formula; system; functional; average interatomic distance in the bonds that stretch [Å]; Cartesian spring constant between the bonded atoms along the internuclear axis [eV/Å²]; assigned motion's contribution to the vibrational band [%]
(101) surface of α-cristobalite SiO2 with 4.9 Q³ silanols/nm²; "band of the antisymmetric N-C stretch of CH3 bonded to N (mixed with the rock of CH3 bonded to N; 3 modes per cell) at the reacting site before the step O-Mo(NMe2)3* → O-MoH(NMe2)2* + MeN=CH2 (earlier: Mo(NMe2)4 binds at O-H and loses NMe2 as HNMe2), 1.6 nm² supercell"; r2SCAN+rVV10; 1.458; 18.4; 67